compound; symmetry; case; method; remark; result
NH2- and NH-containing a-Si3N4 in a rearranged atomic configuration; -; one impact of a neutral 25 eV Ar atom, incident along the normal, on a line that passes 1.32 Å from N 3.1 Å below the top and 1.86 Å from N 2.8 Å below the top, slab at 0 K, depths below the host's highest atom, negative above it; r2SCAN molecular dynamics; "one trajectory, not a mean; a learned potential made the glass"; "kinetic energy (KE) of the substrate atoms at a simulation time of 1.2 fs 0.00 eV; kinetic energy (KE) of the substrate atoms at a simulation time of 7.1 fs 0.00 eV; kinetic energy (KE) of the substrate atoms at a simulation time of 13 fs 0.00 eV; kinetic energy (KE) of the substrate atoms at a simulation time of 19 fs 0.02 eV; kinetic energy (KE) of the substrate atoms at a simulation time of 25.2 fs 0.36 eV; kinetic energy (KE) of the substrate atoms at a simulation time of 33.8 fs 4.82 eV"
a-InGaZnO4 with OH coverage of 6.9 nm⁻²; -; "Ta atom (in Cl3HOTa; bonded to O and 3 Cl, and to 2 O of the surface) of the adsorbed product of the step O-TaCl4* + H2O → O-TaCl3(OH)* + HCl (earlier: TaCl5 binds at O-H and loses Cl as HCl), coverage 0.86 per nm²"; HSE06 ΔSCF on r2SCAN+rVV10 geometries; "not checked against measurements; one small patch, and a learned potential made the glass; the surface is metastable, as it has a lower form; the product may have lower forms; less sure, as electrons probably drifted into a level that the hole pulls down; less sure for a transition metal in a compound"; Ta 4f7/2 binding energy shift relative to Ta bonded to 5 Cl in gas-phase TaCl5 -1.97 eV
NiSi(010) (clean surface, Pnma indexing, b = shortest axis); -; "Si atom (in Cl2HSi; bonded to H and 2 Cl, and to Si of the surface) of reacted SiHCl3 (split into Cl2HSi (on Ni and Si) and Cl (on Si)), coverage 0.89 per nm²"; r2SCAN ΔSCF on r2SCAN+rVV10 geometries; "its lab check passed, but had no case like this; the thin slab distorts; the surface is metastable, as it has a lower form; other products may be lower"; "Fermi-referenced Si 2p3/2 XPS binding energy calibrated to a single measured peak 101.42 eV; Si 2p3/2 core-level shift with respect to the substrate line 1.85 eV; ΔBE_initial(Si 2p3/2) vs. substrate peak 0.90 eV; Si 2p3/2 XPS shift due to final-state effects, measured from the substrate's own peak 0.95 eV"
Si–O bond-breaking reaction of the SiO2 model cluster Si(OH)F2-OSiH3 with HF and AcOH in water; -; 3 further explicit waters, etchant at 1 mol/L, its parts already together, associative path; ωB97M-V/C-PCM//B3LYP-D4; this method missed its lab check; "G(reactant complex) − G(separated reactants) at 25 °C 21.5 kJ/mol; ΔG of TS1 for Si-F bond formation at 25 °C with respect to the separate reactants 50.6 kJ/mol; Gibbs energy change from the separated reactants to the first intermediate (adduct) at 25 °C 11.4 kJ/mol; G(TS2) − G(separated reactants) for H transfer at 25 °C 43.1 kJ/mol; G(INT2, adduct) − G(separated reactants) at 25 °C 36.3 kJ/mol; ΔG(separated reactants → product complex) at 25 °C 40.7 kJ/mol"
TiSi2(001) (Strukturbericht C54, clean surface); -; "F atom (bonded to N; one of 3 alike) of intact adsorbed NF3, coverage 0.64 per nm²"; r2SCAN ΔSCF on r2SCAN+rVV10 geometries; "its lab check passed, but had no case like this; the thin slab distorts; the surface is metastable, as it has a lower form; at best metastable, as a reacted form is lower"; Fermi-referenced F 1s XPS binding energy calibrated to a single measured peak 686.74 eV
gaseous V(NH2)3; -; name: triamidovanadium; CCSD(T)//ωB97X-D3(BJ); not checked against measurements; "adiabatic ionization energy 6.79 eV; adiabatic EA 0.48 eV; vertical electron detachment energy of the anion 1.04 eV"
self-trapped holes (a peroxide at charge +2) in amorphous In-Ga-Zn oxide (In:Ga:Zn = 2:3:1); -; on atoms within a few Å of an O site at the top of the valence band, originally bonded to Ga at 1.86 Å, Zn at 1.88 Å, In at 2.06 Å; HSE06; "a learned potential made the glass; not checked against measurements, and a related check on crystals missed; a single hole may be bound too weakly; one site in one model; includes a lasting rearrangement of the glass; a lower form of another sort isn't counted"; effective Hubbard correlation energy U of the defect -0.48 eV
an extra Al atom in porous organosilicate glass (SiCOH) with two methyl groups to three Si; -; charge 0, mean over cells; HSE06 on r2SCAN geometries; "not checked against measurements; the glass is a bond-switching model; a lower path may be missing"; migration energy barrier to a distance of 10 Å, referenced to the lowest site 2.47 eV
alpha-quartz silica; -; phosphorus–magnesium defect pair (PSi–MgSi), charge -1, C1 symmetry, atom: the defect's P, with 4 O as neighbours; r²SCAN; -; "ωE (stiffest axis, all other atoms clamped) 875 cm⁻¹; Einstein wavenumber along the intermediate principal axis (all other atoms fixed) 707 cm⁻¹; lowest vibrational wavenumber from the single-atom partial Hessian (all other atoms frozen) 700 cm⁻¹"
Cl/Si(100)-(2×1) (two Cl per dimer, one on each atom); -; one impact of a neutral 25 eV Ar atom, incident along the normal, on a line that passes 0.51 Å from Cl 1.9 Å above the top and 0.27 Å from Si at the top, slab at 0 K, at the moment of the greatest force on the projectile; r2SCAN molecular dynamics; one trajectory, not a mean; "force F exerted on the projectile 31.9 eV/Å; distance from the impinging particle to its closest chlorine neighbor 1.64 Å; projectile depth d below the host's uppermost atom (d < 0 above it) -3.25 Å; E_kin of the projectile 8.49 eV"
In-Ga-Zn oxide (amorphous, 2:1:1 metal atomic ratio); -; "In atom (with a share of the trapped electrons; neighbours O at 2.09, 2.31, 2.34, 2.48 and 2.59 Å; nearest metal In at 3.18 Å; 1.75 Å from the defect) at an O vacancy (charge 0; the missing O was bonded to 2 In and 1 Ga; nearest metals In at 1.6 Å, In at 1.8 Å, In at 2.7 Å, Ga at 2.8 Å and Ga at 3.4 Å)"; r²SCAN; "not checked against measurements; a learned potential made the glass; with the core hole its sign may differ"; "initial-state ΔBE(In 1s) vs. the In mean in the defect-free film 0.58 eV; change in the atom's initial-state In 1s binding energy on introducing the defect 0.09 eV"
reaction Ru(C2H5)Cp(CO)2(g) + 16 H2O(g) → Ru(s) + 9 CO2(g) + 21 H2(g); -; -; optB88-vdW//rev-vdW-DF2; this method missed its lab check, putting depositions too far uphill; "electronic energy of reaction 5.90 eV; reaction free energy at 200 °C with each gas at 1 bar -4.26 eV; reaction free energy at 300 °C with each gas at 1 bar -5.60 eV; reaction free energy at 400 °C with each gas at 1 bar -7.01 eV"
single Cu adatom on a (1×1) Cu monolayer on Co(0001); -; -; RPBE; the added element's arrangement is assumed; "distance to the closest Cu atom at the transition state for the easiest surface hop 2.37 Å; adatom height at the transition state of the easiest hop, relative to the clean surface's outermost atom 1.91 Å; Bader charge at the saddle point of the lowest-barrier hop 0.05 e; absolute Hirshfeld spin moment of the adatom at the saddle point of the easiest hop 0.01 μ_B"
monoclinic Al3 N4 Y1; Cm, #8; lanthanum replacing yttrium (LaY), an ordered alloy, with the pure elements as reservoirs; rev-vdW-DF2 with HSE06 band edges; not checked against measurements; "E_form (EF at midgap) 1.80 eV; preferred defect charge q with the electron chemical potential at mid-gap 0.00 e"
reaction Rh(acac)(CO)2* → Rh(CO)2* + acac* on Rh(111) precovered with 1.3 acac per nm²; -; 1.57 nm² cell, acac: acetylacetonate; RPBE//rev-vdW-DF2; -; "Ea from the adsorbed reactant 0.88 eV; TS energy vs. gas-phase reactant 0.66 eV; difference in gas-referenced transition-state energy between the covered and clean surfaces (covered − clean) 0.43 eV"
fragmentation of adsorbed Nb(CH3)Cl2 into NbCl2 and CH3 adspecies on Si-terminated NbSi2(10-12); -; -; r2SCAN+rVV10//rev-vdW-DF2; "this method puts whole depositions too far uphill; the surface itself rearranges"; reaction energy at infinite separation of the adsorbed species -0.35 eV